First-principles data

Calculations on lithium manganese indium telluride (LiMn₂InTe₄) [#121] with r2SCAN meta-GGA yield a maximum local spin moment of 4.336 μ_B.

Calculations on the (100) surface of intermetallic Ca₂Au₂Pb [#127] (11.9 Å thick film) with DFT-LDA yield a vacuum work function of 2.78 eV.

Calculations on F substituting for C (next to 3 Mo and 3 Ti) in TiMo3CN3 [P3m1] (25% F) with DFT-LDA yield a density of states within about 0.4 eV of the Fermi energy of 0.471 states/eV per atom.

Calculations on Sc2In3AlN6 [P3m1] with DFT (PBEsol) yield a cell length a of 3.181 angstrom and a c-axis lattice parameter of 15.55 angstrom.